Crystal; Symmetry; Case; Theory; Remark; Result
Ca2ZnGe3H2; Pm, No. 6; -0.8% biaxial strain in the (100) plane; DFT-PBEsol; -; "D(E) averaged from about 0.2 eV below to about 0.2 eV above E_F 0.037 states/eV per atom; strain energy 1.068 meV per atom; average of the two in-plane principal stresses (tension taken as positive) -1.252 GPa"
ordered CdSe0.5Te0.5; R3m, No. 160; -; DFT-PBE; -; atomic volume 33.1 Å^3/atom
Cd3SnTe4; I4/mmm, No. 139; -; PET-OMAD-S (machine-learned potential); -; atomic volume 27.8 Å^3/atom
Sc2PbSnO6; R-3; -; DFT-PBEsol; doubtful; hole effective mass m_h* harmonically averaged over directions 6.830 mₑ
MnSbO3; C2/c; spins ferromagnetic; PBEsol+U; doubtful: the gap is so narrow that the bands may be inverted; hole effective mass m_h* harmonically averaged over directions 0.796 mₑ
tetragonal Pt2Si; -; +3.6% biaxial strain in the (110) plane; DFT-PBEsol; -; lowest zone-centre optic mode frequency (negative when imaginary) 107.0 1/cm
KBiTe2; R-3m, No. 166; +0.8% biaxial strain in the (0001) plane; DFT-PBE; -; atomic volume 38.4 Å^3/atom
Pb6SiO8; P6_3mc, No. 186; on the lattice of Sn6SiO8; DFT-HSE06; -; calculated energy band gap 2.89 eV